According to r²SCAN+rVV10, the Hf2Ge3(110) surface (No. 59) has a surface energy σ of 1.53 J/m². According to DFT-r2SCAN, ScZrPd6 (No. 107) has a modulus of rigidity of 71 GPa and an elastic modulus of 187 GPa. According to AMSET without the carriers' screening of phonons (r²SCAN's bands fitted to HSE06's, with spin-orbit coupling), HgTe6 (No. 5) has a thermoelectric power from AMSET for 10¹⁹ electrons/cm³ at 300 K of -288 μV K⁻¹, an inverse electron lifetime due to polar phonons in the impurity-free crystal at 300 K of 30.6 per ps, a ratio of POP to total scattering rate for electrons in the pristine crystal at T = 300 K of 79 % and an AMSET n-type conductivity at 300 K for n = 10¹⁹ cm⁻³ of 86 S/cm. According to DFT-r2SCAN, the (021) surface of Ho2Ni3Si5 (Ibam) (no spin) has a surface energy σ of 1.59 J/m². According to phonons at Γ and the response to a field (r²SCAN+rVV10), Ga2Se3 (digallium triselenide) (No. 12) (temperature: 900, bands: hse06, carriers: holes, doping: 19) has a static relative permittivity supplied to AMSET of 8.2 and an effective POP energy of 29 meV. According to Boltzmann equation in r²SCAN+U, Na3AgCu4O8 (No. 25) has a κC/(κP + κC) at T = 300 K (r2SCAN+U phonon BTE) of 18.00 %, a lattice thermal conductivity anisotropy κ_max/κ_min at 300 K (r2SCAN+U) of 5.4, a smallest eigenvalue of the κ_lat tensor (r2SCAN+U, T = 300 K) of 1.38 W/mK, a r2SCAN+U average phonon linewidth-to-frequency ratio at 300 K of 4.2 % and an orientation-averaged phonon thermal conductivity at T = 300 K from r²SCAN+U Boltzmann transport calculations of 3.52 W/mK. According to DFT-r2SCAN, CH2O2F2 (No. 15) has a V/N of 9.8 A^3/atom. According to DFT-r2SCAN, In3SnO6 (No. 73) has a net magnetization of 0.00 μ_B/atom.